DFT results

## HN(CH3)2 adsorbed on Mo(321)
detailed balance with unit sticking on optB88-vdW//rev-vdW-DF2 results
remark: the same calculation in rev-vdW-DF2 missed its lab check on binding energies
log10 of the desorption rate constant in s⁻¹ (200 °C): 1.7
log10 of the desorption rate constant in s⁻¹ (300 °C): 4.2
log10 of the desorption rate constant in s⁻¹ (400 °C): 6.0

## 4H-SiC(0001), with one H on each top Si atom, after replacing 12.2 H per nm² by F, removal of one surface atom as SiF4(g), 0.98 nm² surface cell
RPBE//r²SCAN+rVV10 results
remark: not checked against measurements; a rebuilt layer, which a real surface needn't reach; an upper bound; on the hexagonally stacked one of this polytype's two terraces
removal energy (at the easiest site found, with any ligands taken from the surface): 7.59 eV

## surface reaction SiH2Cl2(a) → SiHCl2(a) + H(a) on the Si termination of CoSi2(111) in the presence of 16.1 preadsorbed Si atoms per nm², surface cell area 1.12 nm²
RPBE//rev-vdW-DF2 results
remark: the clean surface's value is doubtful; it binds differently on the clean surface
energy of the transition state less that on the clean surface, both relative to the gas: 0.39 eV

## isolated neutral Be–K diatomic system, lowest state found, E(AB) − E(A) − E(B)
scalar-relativistic r²SCAN results
remark: not checked against measurements
interaction energy (1.3 Å apart): 10.12 eV
interaction energy (1.4 Å apart): 7.505 eV
interaction energy (1.5 Å apart): 5.804 eV
interaction energy (1.6 Å apart): 4.665 eV
interaction energy (1.8 Å apart): 3.072 eV
interaction energy (2 Å apart): 1.887 eV

## gaseous SnMe3(NEt2)⁻, doublet, anion of: (diethylamido)trimethyltin
ωB97X-D3(BJ) results
remark: the ion is at best metastable
highest Hirshfeld spin population on one methyl ligand: 0.22
Hirshfeld spin population on the diethylamido ligand: 0.28

## β-gallium sesquioxide, Ga vacancy, charge -1, spin 1, on the Ga site with 4 O at a mean 1.84 Å, about C2h symmetry, nucleus: Ga with 6 O at 1.92 to 2.09 Å, 1.97 Å from the atom with the most spin, mean of 4 alike
HSE06 results
remark: the isotropic part lacks core polarization
principal ⁶⁹Ga hyperfine value (smallest in size): -42.8 MHz
principal ⁶⁹Ga hyperfine value (middle in size): -43.1 MHz
principal ⁶⁹Ga hyperfine value (largest in size): -43.6 MHz

## amorphous Al2O3 with 7.2 OH/nm², H2 adsorbed on a full inhibitor layer of benzotriazole (bound by benzotriazole + OH* → C6H4N3* + H2O; 3.6 per nm²), 10 Pa gas pressure, 1.11 nm² cell
transition-state theory on ωB97M-V//r²SCAN+rVV10 results
remark: r2SCAN+rVV10 missed its lab check on layers' densities and losses; includes a surface proton's move; one patch of a glass that a learned potential made; the slab has a lower form
log10 of the equilibrium fractional coverage by the intact molecule, ignoring reactions (250 °C): -7.8

## zinc-blende aluminum monophosphide (F-43m), Be dopant on an Al site
r²SCAN with HSE06 band edges + a hydrogenic model with r²SCAN's band mass results
remark: this method missed its lab check
transition level above valence band (0/-1): 0.14 eV
transition level below conduction band (0/-1): 2.14 eV

## ZnO:Y (P63mc, [Y] = 2.6×10²¹ cm⁻³, 6.25% of Zn sites), periodic dopants in charge state q = 0, undoped lattice parameters from r2SCAN, w/o SOC
HSE06 on r²SCAN geometries results
remark: not checked against measurements
Fermi level above the conduction band edge (undoped host with as many electrons in rigid bands): 1.760 eV
density of states at the Fermi level (undoped host with as many electrons in rigid bands): 3.1e+21 per eV per cm³

## amorphous SiO2 with 4.1 OH/nm², reaction O-H* + O-InMe2* → (O)2InMe* + CH4 (later ligand exchange; following O-H* + InMe3 → O-InMe2* + CH4; the grafted In is bonded to one O of the surface), 1.45 nm² surface cell
r²SCAN+rVV10 results
remark: this method missed its lab check on barriers; one patch of a glass that a learned potential made
activation barrier: 0.96 eV
reverse barrier (from the adsorbed products): 1.01 eV

## gas-phase electron-impact dissociative ionization RuH + e⁻ → Ru⁺ + H + 2e⁻
ωB97M-V//ωB97X-D3(BJ) results
remark: not checked against measurements; includes a large, rough spin-orbit shift; an atom's spin-orbit lowering may be too small
thermochemical threshold energy at 0 K: 9.62 eV

## F-terminated Si0.5Ge0.5(100)-(2×1) surface with one F per dimer atom, etch step (*Ge)(*GeF)(*Si)SiF → the surface without it + SiF2(g) (SiF2 leaving, with its neighbour's F), initial bond lengths at one Si site: Si–F 1.59 Å, Si–Si 2.36 Å, Si–Ge 2.39 and 2.47 Å, cell area 1.22 nm²
rev-vdW-DF2//r²SCAN+rVV10 results
remark: not checked against measurements; one random arrangement of the alloy
reaction energy (to the separated products, at the best site found): 2.36 eV

## (La + F)-doped rutile TiO2 (8-f.u. cell, 1 Ti replaced with La, 1 O replaced with F), most stable of the configurations tested, unstressed P1 structure, axes as in ideal rutile with a ≤ b
PBEsol results
remark: not checked against measurements; the rutile cell is partly reconstructed; undoped rutile TiO2 comes out much too soft; includes local shifts around the defects
mean polar displacement of Ti along a: 0.039 Å
mean polar displacement of Ti along b: 0.039 Å
mean polar displacement of Ti along c: 0.001 Å

## OsAl (Pm-3m), Os–Al vacancy pair
r²SCAN results
remark: not checked against measurements; its lowest form is 2 × Os vacancy plus Os on Al's site; uses lower magnetic states in which it wasn't relaxed
binding energy (positive if they attract) (2 × Os vacancy and Os on Al's site): 0.78 eV

## one Au atom adsorbed on two epitaxial Au monolayers constrained to the in-plane lattice of their Ru(0001) substrate
r²SCAN+rVV10 results
remark: the added element's arrangement is assumed
distance to the nearest Au atom (at the easiest hop's saddle): 2.72 Å
height above the clean surface's outermost atom (at the easiest hop's saddle): 2.10 Å
Bader charge (at the easiest hop's saddle): -0.03 e
magnitude of its Hirshfeld spin moment (at the easiest hop's saddle): 0.00 μB

## Fe (Im-3m), in tension along [111], other stresses relaxed
r²SCAN results
remark: functionals differ widely for this metal
true tensile stress (at 15% tensile strain): 20.9 GPa
true tensile stress (at 17.5% tensile strain): 22.4 GPa
true tensile stress (at 20% tensile strain): 23.5 GPa
true tensile stress (at 22.5% tensile strain): 24.2 GPa